Simulation summary

1. RbLiCdO2 (C2/m): HSE06 theoretical bandgap 2.64 eV
2. YScO3 (Pnma): GW (G0W0 from r2SCAN) theoretical bandgap 7.12 eV; vs expt.: YScO3 (amorphous): band gap 6.0 eV (film)